{"compound": "Si–Ge bond cleavage in Si(GeH3)(OH)2-GeH3 (a cluster model of SiGe) by OH⁻ in aqueous solution", "system": "with 3 extra explicit water molecules and 1 M etchant, via an associative route", "method": "r2SCAN-D4/SMD//B3LYP-D4", "remark": "this method missed its lab check; the change with temperature is unreliable; ωB97M-V's barriers for Ge and SiGe are far above those from measured etch rates", "per-bond log10 TST rate (rate in s⁻¹) for 1 M etchant at T = 80 °C": 5.1}
{"compound": "hydrolysis of the Ga–As bond in the GaAs cluster model Ga(OH)2(H2O)-AsH2 by H2O in aqueous solution", "system": "hydrolysis in pure water, 2 additional explicit water molecules", "method": "ωB97M-V/C-PCM//B3LYP-D4", "remark": "this method missed its lab check; the change with temperature is unreliable; the metal has fewer neighbors than in many solids, so may react far more easily than its film; the metal may hold too few waters; ωB97M-V's barriers on metals are below measured ones", "lg(k/s⁻¹) per bond from Eyring theory in pure H2O at 80 °C": -0.8, "lg(k/s⁻¹) per bond from Eyring theory in pure H2O at 160 °C": 0.1}
{"compound": "aqueous cleavage of the Si-Si bond of Si(OH)-Si under the dimer of a nine-atom cage cut from Si(100) and capped with H (a cluster model of silicon) by F⁻", "system": "with 3 extra explicit water molecules and 1 M etchant, via an associative route", "method": "r2SCAN-D4/SMD//B3LYP-D4", "remark": "this method missed its lab check; the change with temperature is unreliable", "per-bond log10 TST rate (rate in s⁻¹) for 1 M etchant at T = 80 °C": 3.4}
{"compound": "aqueous reaction of the HF2⁻ ion with Hf(OH)3-NHHf(OH)3 (a model cluster for the oxidised surface of hafnium nitride) that breaks the Hf–N bond", "system": "3 additional explicit water molecules, 1 M etchant, pathway in which the metal first binds the incoming group", "method": "PBE0-D3(BJ)/SMD//B3LYP-D4", "remark": "this method missed its lab check; the change with temperature is unreliable; the metal has fewer neighbors than in many solids, so may react far more easily than its film; the metal may hold too few waters; ωB97M-V's barriers on metals are below measured ones; forms with a further bridge, which can be much lower, were left out", "per-bond log10 TST rate (rate in s⁻¹) for 1 M etchant at T = 80 °C": -0.1}
{"compound": "the aqueous cleavage of the Hf-O bond of Hf(OH)3-OHf(OH)3 (a cluster model of HfO2) by Cl⁻", "system": "3 further explicit waters, etchant at 1 mol/L, a path on which the metal first binds the new group", "method": "LC-ωPBE-D3(BJ)/SMD//B3LYP-D4", "remark": "this method missed its lab check; the change with temperature is unreliable; the metal has fewer neighbors than in many solids, so may react far more easily than its film; the metal may hold too few waters; ωB97M-V's barriers on metals are below measured ones; forms with a further bridge, which can be much lower, were left out", "per-bond log10 TST rate (rate in s⁻¹) for 1 M etchant at T = 80 °C": 3.1}
{"compound": "breaking of the germanium–silicon bond of Ge(OSiH3)(SiH3)2-SiH3, a cluster mimicking SiGe covered by its native oxide, by the HF2⁻ ion in water", "system": "with 3 extra explicit water molecules and 1 M etchant, via an associative route", "method": "r2SCAN-D4/SMD//B3LYP-D4", "remark": "this method missed its lab check; the change with temperature is unreliable; ωB97M-V's barriers for Ge and SiGe are far above those from measured etch rates", "per-bond log10 TST rate (rate in s⁻¹) for 1 M etchant at T = 80 °C": -9.6}
{"compound": "the aqueous cleavage of the Si-N bond of Si(OH)3-NHSiH3 (a cluster model of silicon nitride) by H2PO4⁻", "system": "3 further explicit waters, etchant at 1 mol/L, associative path", "method": "ωB97M-V/C-PCM//B3LYP-D4", "remark": "this method missed its lab check; the change with temperature is unreliable; ωB97M-V's Si-N barriers are far below those from measured etch rates", "per-bond log10 TST rate (rate in s⁻¹) for 1 M etchant at T = 80 °C": 2.4, "per-bond log10 TST rate (rate in s⁻¹) for 1 M etchant at T = 160 °C": 2.4}
{"compound": "Si nitride Si-N scission by H3PO4 (Si(NHSiH3)(OH)2-NHSiH3 cluster, aqueous phase)", "system": "with 3 extra explicit water molecules and 1 M etchant, via an associative route", "method": "r2SCAN-D4/SMD//B3LYP-D4", "remark": "this method missed its lab check; the change with temperature is unreliable; ωB97M-V's Si-N barriers are far below those from measured etch rates", "per-bond log10 TST rate (rate in s⁻¹) for 1 M etchant at T = 80 °C": 5.6, "per-bond log10 TST rate (rate in s⁻¹) for 1 M etchant at T = 160 °C": 4.8}
{"compound": "bond-cleaving attack of F⁻ in water on the Ta–N bond of TaO(OH)2-NHTaO(OH)2 (a model cluster for an oxidized Ta nitride surface)", "system": "3 additional explicit water molecules, 1 M etchant, pathway in which the metal first binds the incoming group", "method": "r2SCAN-D4/SMD//B3LYP-D4", "remark": "this method missed its lab check; the change with temperature is unreliable; the metal has fewer neighbors than in many solids, so may react far more easily than its film; the metal may hold too few waters; ωB97M-V's barriers on metals are below measured ones; forms with a further bridge, which can be much lower, were left out", "per-bond log10 TST rate (rate in s⁻¹) for 1 M etchant at T = 80 °C": 6.2}
{"compound": "Si–Si oxidation by HO2⁻(aq) in silicon modeled as the Si(SiH3)2(OH)-SiH3 cluster", "system": "stepwise oxidation mechanism, 3 additional explicit waters, etchant concentration 1 mol/L", "method": "LC-ωPBE-D3(BJ)/SMD//B3LYP-D4", "remark": "this method missed its lab check; the change with temperature is unreliable", "per-bond log10 TST rate (rate in s⁻¹) for 1 M etchant at T = 80 °C": 4.8}
{"compound": "Si–C bond cleavage in the SiC or SiCO cluster model Si(OH)3-CH2CH2SiH3 by HF in aqueous solution", "system": "with 3 extra explicit water molecules and 1 M etchant, via an associative route", "method": "PBE0-D3(BJ)/SMD//B3LYP-D4", "remark": "this method missed its lab check; the change with temperature is unreliable", "per-bond log10 TST rate (rate in s⁻¹) for 1 M etchant at T = 80 °C": -12.8}
{"compound": "aqueous-phase oxidation by the HO2⁻ anion of the Si-Si bond in SiF2-Si on a silicon (100) surface modeled by an edge of a ten-atom silicon cage with H termination", "system": "stepwise oxidation mechanism, 3 additional explicit waters, etchant concentration 1 mol/L", "method": "LC-ωPBE-D3(BJ)/SMD//B3LYP-D4", "remark": "this method missed its lab check; the change with temperature is unreliable; rough, as its top isn't a saddle", "per-bond log10 TST rate (rate in s⁻¹) for 1 M etchant at T = 80 °C": 6.5}